DFT results

[DFT-HSE06] HfRh2Ga (space group I4/mmm), Ni substituting for Rh, 1 in 16: density of electronic states g(E) within roughly 0.4 eV on either side of the Fermi level = 0.245 states/eV per atom
[DFT-r2SCAN] PdScSi (space group Pnma, No. 62), Sn incorporated on the Si sublattice, 1 out of 8: density of electronic states g(E) within roughly 0.4 eV on either side of the Fermi level = 0.471 states/eV per atom
[vdW-DF2] NbW3S3Se5 (space group Pm), neutral Se vacancy (site 1 of 5), 24-atom cell (remark: doubtful: the average over energy may be far from the value at the Fermi level itself, and can even change the other way): density of electronic states g(E) within roughly 0.4 eV on either side of the Fermi level = 0.177 states/eV per atom
[DFT-HSE06] Bi2AgPtO6 (space group R3, No. 146), N incorporated on the O sublattice (4-fold site), 1 out of 18 (remark: doubtful: the average over energy may be far from the value at the Fermi level itself, and can even change the other way): density of electronic states g(E) within roughly 0.4 eV on either side of the Fermi level = 0.169 states/eV per atom
[r²SCAN+SOC] GaCu2AuS4 (space group I-42m, No. 121), neutral S self-interstitial, 32-atom supercell: density of electronic states g(E) within roughly 0.4 eV on either side of the Fermi level = 0.518 states/eV per atom
[DFT-PBEsol] In2Ba3Ge2 (space group Immm, No. 71): density of electronic states g(E) within roughly 0.4 eV on either side of the Fermi level = 0.509 states/eV per atom
[DFT-r2SCAN] L10 AlTi, Hf incorporated on the Ti sublattice, 1 out of 16: density of electronic states g(E) within roughly 0.4 eV on either side of the Fermi level = 0.814 states/eV per atom
[DFT-PBEsol] InAu2Lu2 (space group P4/mbm, No. 127), Zn incorporated on the Au sublattice, 1 out of 12: density of electronic states g(E) within roughly 0.4 eV on either side of the Fermi level = 0.525 states/eV per atom
[HISS] Ru3WGe4 (space group R3, No. 146): density of electronic states g(E) within roughly 0.4 eV on either side of the Fermi level = 0.378 states/eV per atom
[optPBE-vdW] AlRuMnTi (space group F-43m, No. 216): density of electronic states g(E) within roughly 0.4 eV on either side of the Fermi level = 0.864 states/eV per atom, spin polarization near the Fermi level = -78.23 %, largest local magnetic moment (spin contribution) = 2.122 μB
[DFT-HSE06] NbTa2Sb (space group P4_2/mmc, No. 131), neutral Sb vacancy, 32-atom supercell: density of electronic states g(E) within roughly 0.4 eV on either side of the Fermi level = 0.616 states/eV per atom
[DFT-PBEsol] ordered In4.5Ga0.5Sn (space group P4/mmm, No. 123), neutral Ga self-interstitial, 24-atom supercell (remark: doubtful: a label or description may not fit the structure that was computed): density of electronic states g(E) within roughly 0.4 eV on either side of the Fermi level = 0.452 states/eV per atom
[DFT-PBEsol] Ti2ZrN3 (space group I4/mmm, No. 139): density of electronic states g(E) within roughly 0.4 eV on either side of the Fermi level = 0.393 states/eV per atom
[DFT-PBEsol] Pt3ZrMg2 (space group P-3m1, No. 164), Cd incorporated on the Mg sublattice (site 3 of 3), 1 out of 12: density of electronic states g(E) within roughly 0.4 eV on either side of the Fermi level = 0.490 states/eV per atom
[DFT-PBEsol] Ga2CoFe (space group P4/mmm, No. 123), neutral Ga vacancy, 32-atom supercell: density of electronic states g(E) within roughly 0.4 eV on either side of the Fermi level = 0.841 states/eV per atom, spin polarization near the Fermi level = -27.25 %, largest local magnetic moment (spin contribution) = 1.616 μB
[r²SCAN+SOC] InPtSr (space group P31m, No. 157), Sn incorporated on the In sublattice, 1 out of 9: density of electronic states g(E) within roughly 0.4 eV on either side of the Fermi level = 0.476 states/eV per atom